Computed values

Formula & Space group & System & Functional & Remark & Result \\
\hline
rhombohedral AlLaO$_{3}$ & R$\bar{3}$c & Va$_\text{La}$–Va$_\text{O}$ center, most favourable atomic arrangement for each defect charge & HSEsol & rough, as the host's stress is far from linear; not checked against measurements & pressure derivative of the (0/-1) level position above the valence-band maximum -1 meV/GPa; pressure coefficient of E$_{C}$ − ε(0/-1) -10 meV/GPa \\
cubic In$_{2}$O$_{3}$ & - & point defect Os$_\text{In}$, most favourable atomic arrangement for each defect charge & HSE06 hybrid DFT & an unsure charge correction; its two charges lie on unlike sites or axes; not checked against measurements & pressure derivative of the (+3/+2) level position above the valence-band maximum -24 meV/GPa; pressure coefficient of E$_{C}$ − ε(+3/+2) 61 meV/GPa \\
A-La$_{2}$O$_{3}$ & - & F$_\text{O}$–Va$_\text{La}$ center, most favourable atomic arrangement for each defect charge & HSE06 hybrid DFT & an unsure charge correction; one charge would lose its carrier to a band; not checked against measurements & pressure derivative of the (-3/-4) level position above the valence-band maximum 25 meV/GPa; pressure coefficient of E$_{C}$ − ε(-3/-4) -20 meV/GPa \\
Si & - & Zn$_\text{Si}$–Va$_\text{Si}$ center, most favourable atomic arrangement for each defect charge & HSE06 hybrid DFT & the spin is unsure; energies and stresses disagree on it & pressure derivative of the (-1/-2) level position above the valence-band maximum 74 meV/GPa; pressure coefficient of E$_{C}$ − ε(-1/-2) -92 meV/GPa \\
HfSiO4 & I41/amd & vacancy of Si, in its lowest form at each charge & HSE06 hybrid DFT & a doubtful state; an unsure charge correction; not checked against measurements & pressure derivative of the (-1/-4) level position above the valence-band maximum 6 meV/GPa; pressure coefficient of E$_{C}$ − ε(-1/-4) 19 meV/GPa \\
low quartz (SiO$_{2}$) & - & F$_\text{O}$–P$_\text{Si}$ center, most favourable atomic arrangement for each defect charge & HSE06 hybrid DFT & energies and stresses disagree on it; not checked against measurements & pressure derivative of the (0/-2) level position above the valence-band maximum -42 meV/GPa; pressure coefficient of E$_{C}$ − ε(0/-2) 147 meV/GPa \\
alpha-quartz GeO2 & P3121 & F on O's site next to interstitial H, in its lowest form at each charge & HSE06 hybrid DFT & the pair may not be bound; energies and stresses disagree on it; not checked against measurements & pressure derivative of the (+2/0) level position above the valence-band maximum 58 meV/GPa; pressure coefficient of E$_{C}$ − ε(+2/0) -2 meV/GPa \\